Simulation summary

Ga2TeS2 [I41md]
functional: ensemble Monte Carlo (on r2SCAN's valleys corrected by HSE06)
v<sub>drift</sub> (electrons, F = 100 kV/cm): 0.44 10⁷ cm/s

MoNbB<sub>2</sub> [Amm2, no. 38]
functional: r²SCAN
enthalpy of formation: -0.7 eV/atom

Sr6CaSn(BO3)6 [R-3], (01-12) surface
functional: r²SCAN
surface energy per unit area: 1.1 J/m²

La2Al7 [C2/m]
functional: r²SCAN
total magnetic moment per atom: 0.0 μB per atom

UFeSr<sub>2</sub>O<sub>6</sub> [P2<sub>1</sub>/c, no. 14]
functional: r2SCAN+U
atomic volume: 14 Å³/atom

B20 RhSi [P2<sub>1</sub>3, no. 198]
functional: r²SCAN
enthalpy of formation: -0.8 eV/atom
experiment: formation enthalpy -0.63312 eV/atom

NdKGeS<sub>4</sub> [P2<sub>1</sub>, no. 4]
functional: r2SCAN+rVV10
atomic volume: 26 Å³/atom

Ga<sub>2</sub>CuSc<sub>3</sub> [P-3m1, no. 164]
functional: r²SCAN
enthalpy of formation: -0.5 eV/atom

CuFeO3 [R-3], gap: HSE06, wavelength: 589, thickness: 200
functional: r2SCAN+U with independent particles and HSE06's gap, at long wavelengths
static refractive index in the independent-particle approximation: 3.15
independent-particle birefringence Δn in the long-wavelength limit: 0.095

RhTlTe<sub>2</sub> [R-3m, no. 166]
functional: r2SCAN+rVV10
bulk modulus: 51 GPa

ScHf4TaGe4 [P4/m], (110) surface
functional: r²SCAN
surface energy per unit area: 1.8 J/m²

Al<sub>3</sub>Os(10-10) surface [P6<sub>3</sub>/mmc, no. 194]
functional: r²SCAN
surface energy per unit area: 1.6 J/m²